Calculated properties

crystal	case	functional	result
initially clean Al(100) with 0.8 F atoms added per nm²	recoil ejection of AlF from the surface, single trajectory, E_recoil = 3.124 eV, whole-group kick of AlF (shared ligands counted) outward along the surface normal, 8 Al-Al + 1 F-Al anchoring bonds, Al depth 1.16 Å below the highest atom, 1.27 nm² cell at 0 K	r2SCAN molecular dynamics	maximum atomic displacement in the slab as the AlF clears the surface 0.21 Å
initially bare β-Si3N4(10-10), then modified (added HF: 6.8 per nm²)	recoil ejection of SiF2 from the surface, recoil: 13.9 eV to whole SiF₂, direction: outward normal, Si-N bonds to surface: 2, depth of group's Si below highest atom: 2.26 Å, cell: 1.32 nm², temperature: 0 K, one trajectory	r2SCAN molecular dynamics	maximum atomic displacement in the slab as the SiF₂ clears the surface 0.45 Å